W2CSi (space group Pmc21) (on the lattice of Ti2CSi) was studied in PBEsol, where its density of states within about 0.2 eV of the Fermi level equals 0.534 states/eV per atom.